According to PBEsol, CaPt4Si2 in #136 has a resistivity at 300 K of a square wire 8 nm wide, with spin-orbit coupling of 28.5 μΩ cm. According to PBEsol, TaRhGa in #189 has a resistivity at 300 K of a square wire 8 nm wide, with spin-orbit coupling of 51.6 μΩ cm. According to PBEsol, TaIr8 in #139 has a resistivity at 300 K of a square wire 8 nm wide, with spin-orbit coupling of 26.6 μΩ cm. According to PBEsol, Ta8Ir in #139 has a resistivity at 300 K of a square wire 8 nm wide, with spin-orbit coupling of 19.1 μΩ cm. At the PBEsol level, BiPtSe in #198 shows a resistivity at 300 K of a square wire 8 nm wide, with spin-orbit coupling of 85.8 μΩ cm.